Simulation summary

NiCr3(PO4)6 in P1 by r²SCAN+U → field gradient Vzz (Ni) -0.37 ×10²¹ V/m², field gradient's asymmetry (Ni) 0.43, quadrupole coupling size (Ni) 1.46 MHz, highest NQR line (Ni) 0.754 MHz
Ce2CuScS5 in Cmc2_1 by r2SCAN → electron mass (along a) 0.98 m_e, electron mass (along c) 1.3 m_e, electron mass (along b) 2.1 m_e
LaAg10Zn2 in Fmmm by r2SCAN → interband ε2 (0.5 eV) 121, interband ε2 (0.75 eV) 84, interband ε2 (1 eV) 57, interband ε2 (1.25 eV) 34, interband ε2 (1.5 eV) 20, interband ε2 (2 eV) 11
SrGdAl3O7 melilite in Cmm2 by r2SCAN → mean spins with what they induce (Gd) 7 μB
CaNiCuAs2 in I-4m2 by r2SCAN → bulk modulus 89 GPa
MnNi12Sn3 in P4/mmm by r2SCAN → bulk modulus 184 GPa
FeNi3Rh in Cmcm by r2SCAN → resistivity times mean free path along worst axis 16.9 ×10⁻¹⁶ Ω m², spin polarisation of current 52 %
Mn2HfSe4 in P4122 by r2SCAN → electrons per atom (filled shells, Mn 3d) 5.3, band centre from the valence band top (filled shells, Mn 3d) -3.10 eV, electrons per atom (filled shells, Hf 5d) 2.6, electrons per atom (filled shells, Se 4p) 4.9, band centre from the valence band top (filled shells, Se 4p) -3.07 eV
Sc4AsSe2 in Cmcm by r2SCAN → energy of formation -1.45 eV/atom
Cu2Zn2Ga in C2/m by r2SCAN → states at the Fermi level per eV per atom of its element (Cu 3d) 0.079, states at the Fermi level per eV per atom of its element (Zn 3d) 0.009, states at the Fermi level per eV per atom of its element (Ga 4s) 0.099, states at the Fermi level per eV per atom of its element (Ga 4p) 0.34
Ba3Cr2TaO9 in Ama2 by r²SCAN+U → mean Bader basin volume (Ba) 21.3 Å³, mean Bader basin volume (Cr) 7.2 Å³, mean Bader basin volume (Ta) 8.9 Å³, mean Bader basin volume (O) 12.4 Å³
SbH2Cl6 in C2/c by r²SCAN+rVV10 shifted to the HSE06 gap → refractive index at long wavelengths 2.02, electronic permittivity 4.07, refractive index at 589 nm 2.04, birefringence at long wavelengths 0.115, birefringence at 589 nm 0.166, onset of direct absorption at 1 per μm 0.92 eV
Ba3Ga4Ge4 in C2/m by r2SCAN → resistivity times mean free path along worst axis 52.4 ×10⁻¹⁶ Ω m²
V6O5F19 in P1 by r²SCAN+U+rVV10 → calculated band gap 1.89 eV
BaAgAuZn in R3m by r2SCAN → absorption of a small sphere in water (400 to 700 nm) 35 μm²/μm³, absorption of a small sphere in water (700 to 1350 nm) 5.7 μm²/μm³
Ba2Ge2Se5 in Pnma by r²SCAN+rVV10 → shear modulus 16.5 GPa, Young's modulus 41.8 GPa, Poisson ratio 0.26, density 5.11 g/cm³, hydrostatic bulk modulus 29.2 GPa, universal anisotropy index 0.63; vs experimental value: Ba2Ge2Se5 (orthorhombic): density = 5.113 g/cm³ (calculated from X-ray cell)
Hf3Ti3Ge2Si in P-62m by r2SCAN → elastic constant (C11) 273 GPa, elastic constant (C12) 74.4 GPa, elastic constant (C13) 108 GPa, elastic constant (C33) 197 GPa, elastic constant (C44) 113 GPa
Al2BiSb in I-42d by r²SCAN+rVV10 → gap slope with pressure 145 meV/GPa, calculated gap slope with log volume -7.51 eV, calculated least direct gap slope with log volume -7.64 eV, hydrostatic bulk modulus 51.9 GPa
Sc2In3UTe6 in C2/m by r²SCAN+rVV10 → nearest neighbours (Sc–Te) 2.95 Å, nearest neighbours (U–Te) 3.12 Å, nearest neighbours (In–Te) 3.28 Å
Ag6ReCl12 in R-3 by r²SCAN+rVV10 → site moments (Ag) -0.09 μB, site moments (Re) 1.36 μB
SrHgI2 in R-3m by r²SCAN+rVV10 → electrons per atom (filled shells, Hg 5d) 10, band centre from the valence band top (filled shells, Hg 5d) -4.12 eV, electrons per atom (filled shells, I 5p) 5.7, band centre from the valence band top (filled shells, I 5p) -1.95 eV
Sc3Mg2Pd in Cmmm by r2SCAN → unscreened plasma energy of free electrons 2.68 eV, least unscreened plasma energy over polarisations 2.28 eV, lowest plasmon 12.24 eV, plasmonic quality −ε1/ε2 at 633 nm 0.35, sunlight absorbed by an opaque piece 41 %, daylight through a 10 nm film 33 %
Rb3LaY2Te6 in C2/m by r²SCAN+rVV10 → mean Bader basin volume (Rb) 29.9 Å³, mean Bader basin volume (La) 23.6 Å³, mean Bader basin volume (Y) 16.8 Å³, mean Bader basin volume (Te) 51.6 Å³
YbTiSbO6 in P312 by r2SCAN → net moment 0.11 μB/atom
TiCu2 in I4/mmm by r2SCAN → reflectance (450 nm) 44 %, reflectance (550 nm) 54 %, reflectance (633 nm) 51 %, reflectance (650 nm) 51 %
Pt2SbS4 in I4_1/a by r2SCAN → wavelength (dip in reflectance) 740 nm, reflectance (dip in reflectance) 34 %
ZrPdAl2 in Pnma by r2SCAN → mean Bader basin volume (Zr) 15.7 Å³, mean Bader basin volume (Pd) 25.6 Å³, mean Bader basin volume (Al) 13.2 Å³
Cs2YP2S7 in C2 by r²SCAN+rVV10 → nearest neighbours (P–S) 1.99 Å, nearest neighbours (Y–S) 2.78 Å, nearest neighbours (Cs–S) 3.40 Å
PtAuSb in C2/m by r2SCAN → unscreened plasma energy of free electrons 5.49 eV, least unscreened plasma energy over polarisations 4.64 eV, lowest plasmon 11.81 eV, plasmonic quality −ε1/ε2 at 633 nm 0.65, sunlight absorbed by an opaque piece 32 %, daylight through a 10 nm film 23 %
CsLiPuBr5 in C2/c by r²SCAN+rVV10 shifted to the HSE06 gap → refractive index at 589 nm (at 16° from a) 1.70, refractive index at 589 nm (at 36° from c) 1.71, refractive index at 589 nm (along b) 1.71
LaNi3As2 in C2/m by r2SCAN → absorption of a small sphere in water (400 to 700 nm) 19 μm²/μm³, absorption of a small sphere in water (700 to 1350 nm) 7.2 μm²/μm³
Y4RuPt3 in P4/mmm by r2SCAN → energy of formation -1.06 eV/atom